In2SnS5 (space group P1, No. 1) by PET-MAD-S 1.6 (machine-learned potential) -> frequency of the lowest Γ-point optical mode (negative values denote imaginary frequencies) 43.22 cm-1
Cu2TiO4 (space group Fd-3m, No. 227) by MACE-MPA-0 (machine-learned potential) -> frequency of the lowest Γ-point optical mode (negative values denote imaginary frequencies) 53.40 cm-1
KLu2NbO6 (space group P21/c, No. 14) by PBEsol -> frequency of the lowest Γ-point optical mode (negative values denote imaginary frequencies) -51.90 cm-1, average electronic part of the relative permittivity 4.470, static refractive index n(0) averaged over directions 2.114
LaNiSn (space group P-62m, No. 189) by MACE-MPA-0 (machine-learned potential) -> frequency of the lowest Γ-point optical mode (negative values denote imaginary frequencies) 77.74 cm-1
V6SnSb (space group Pm-3, No. 200) by HISS -> frequency of the lowest Γ-point optical mode (negative values denote imaginary frequencies) 102.5 cm-1
RbPtF6 (space group R-3m, No. 166) by SevenNet-l3i5 (machine-learned potential) -> frequency of the lowest Γ-point optical mode (negative values denote imaginary frequencies) -38.86 cm-1
Pt4Cu3 (space group I4/mmm, No. 139) by r²SCAN -> frequency of the lowest Γ-point optical mode (negative values denote imaginary frequencies) 52.29 cm-1
NbCu2 (space group I4/mmm, No. 139) by MACE-MPA-0 (machine-learned potential) -> frequency of the lowest Γ-point optical mode (negative values denote imaginary frequencies) 132.1 cm-1
V5Ru3 (space group P4/mmm, No. 123) by PBEsol -> frequency of the lowest Γ-point optical mode (negative values denote imaginary frequencies) 86.75 cm-1
Ba3SrZn3Cl14 (space group P31m, No. 157) by SevenNet-l3i5 (machine-learned potential) -> frequency of the lowest Γ-point optical mode (negative values denote imaginary frequencies) -26.51 cm-1
MgCdNi4Ga2 (space group Cmmm) by vdW-DF2 -> frequency of the lowest Γ-point optical mode (negative values denote imaginary frequencies) 49.26 cm-1
Ge2MnReO6 (space group Fm-3m, No. 225) by CHGNet 0.3.0 (machine-learned potential) -> frequency of the lowest Γ-point optical mode (negative values denote imaginary frequencies) -273.5 cm-1
Pb2FeAsO6 (space group Fm-3m, No. 225) by PET-OMat-S (machine-learned potential) (remark: not the ground state) -> frequency of the lowest Γ-point optical mode (negative values denote imaginary frequencies) -46.19 cm-1
GeC (space group P63/mmc, No. 194), -1.2% uniaxial strain along [0001] by LDA -> frequency of the lowest Γ-point optical mode (negative values denote imaginary frequencies) 27.39 cm-1
Pd2NiSn (space group P4/mmm, No. 123) by HSE06 -> frequency of the lowest Γ-point optical mode (negative values denote imaginary frequencies) 107.8 cm-1
Na2SnS2Te (space group Imm2, No. 44) by PET-OMat-S (machine-learned potential) -> frequency of the lowest Γ-point optical mode (negative values denote imaginary frequencies) 58.60 cm-1
Na6GeSO8 (space group I41/amd, No. 141) by MACE-MPA-0 (machine-learned potential) -> frequency of the lowest Γ-point optical mode (negative values denote imaginary frequencies) 14.53 cm-1
PbGeSi4N8 (space group Pm, No. 6) by MACE-MPA-0 (machine-learned potential) -> frequency of the lowest Γ-point optical mode (negative values denote imaginary frequencies) 53.68 cm-1
Fe7Co3 (space group P3m1, No. 156) by MACE-MPA-0 (machine-learned potential) -> frequency of the lowest Γ-point optical mode (negative values denote imaginary frequencies) 26.30 cm-1
SiC (space group P-3m1) by r²SCAN -> frequency of the lowest Γ-point optical mode (negative values denote imaginary frequencies) 166.8 cm-1
W3ZrS7Te (space group P3m1, No. 156) by GFN1-xTB (tight binding) (remark: doubtful: it relaxed to a cell whose proportions differ from the given one's by over 8%) -> frequency of the lowest Γ-point optical mode (negative values denote imaginary frequencies) 14.76 cm-1
Ti6RuCu (space group I4/mmm, No. 139) by PET-MAD-S 1.6 (machine-learned potential) -> frequency of the lowest Γ-point optical mode (negative values denote imaginary frequencies) 120.0 cm-1
PtCo5Ni4 (space group P3m1, No. 156) by SevenNet-0 (machine-learned potential) -> frequency of the lowest Γ-point optical mode (negative values denote imaginary frequencies) 34.91 cm-1
Ba2SbTaO6 (space group R-3, No. 148), at 6 GPa by r²SCAN -> frequency of the lowest Γ-point optical mode (negative values denote imaginary frequencies) -33.90 cm-1
4H-ZnS (space group P63mc, No. 186) by PBEsol -> frequency of the lowest Γ-point optical mode (negative values denote imaginary frequencies) 56.83 cm-1, average electronic part of the relative permittivity 6.031, static refractive index n(0) averaged over directions 2.456, extraordinary minus ordinary refractive index 0.012 [measured: ZnS (cubic, F-43m): refractive index 2.35 (at 633 nm, bulk, mean index); ZnS (phase not stated): electronic permittivity 5.2 (optical dielectric constant); ZnS (wurtzite, P63mc): size of the birefringence 0.004 (single crystal, at 1400 nm)]
Ca2Ni3Ga (space group R-3m, No. 166) by SevenNet-l3i5 (machine-learned potential) -> frequency of the lowest Γ-point optical mode (negative values denote imaginary frequencies) 72.21 cm-1
NaPuCO5 (space group P63/mmc) by MACE-MPA-0 (machine-learned potential) -> frequency of the lowest Γ-point optical mode (negative values denote imaginary frequencies) -83.36 cm-1
B7AlAs2Sb6 (space group Pm, No. 6) by PET-MAD-S 1.6 (machine-learned potential) -> frequency of the lowest Γ-point optical mode (negative values denote imaginary frequencies) 66.28 cm-1
YScGe (space group I4/mmm) by PET-OMat-S (machine-learned potential) -> frequency of the lowest Γ-point optical mode (negative values denote imaginary frequencies) 94.18 cm-1
Nb4Ru5Ag (space group C2/m, No. 12) by PET-MAD-S 1.6 (machine-learned potential) -> frequency of the lowest Γ-point optical mode (negative values denote imaginary frequencies) 71.55 cm-1
BaLaCuS2Te (space group Cmcm) by PET-OMAD-S (machine-learned potential) -> frequency of the lowest Γ-point optical mode (negative values denote imaginary frequencies) 22.28 cm-1
Li2CdPbO4 (space group P2/m) by MACE-MPA-0 (machine-learned potential) -> frequency of the lowest Γ-point optical mode (negative values denote imaginary frequencies) -108.7 cm-1